Ru atom dissolved interstitially in amorphous ZnSnO$_3$, Fermi level at mid-gap by PBEsol on r²SCAN geometries (remark: not checked against measurements; a learned potential made the glass; the cell was lower at charge +3, which isn't counted; charge or spin leaves the guest in some cells; an electronic state is unsure) -> q of the most stable charge state 4 e